Simulation summary

With r2SCAN meta-GGA, we obtain for GaAuZr2 (P4/mmm) a formation energy of -0.6 eV/atom.
Calculations on Cs2La2Ti3O10 (Fmm2) with r2SCAN meta-GGA yield a formation energy of -3.3 eV/atom.
Calculations on KScSe2O6 (P63mc) with r2SCAN meta-GGA yield a formation energy of -1.9 eV/atom.
Calculations on PtFeAcO6 (P312) with r2SCAN+U yield a formation energy of -1.8 eV/atom.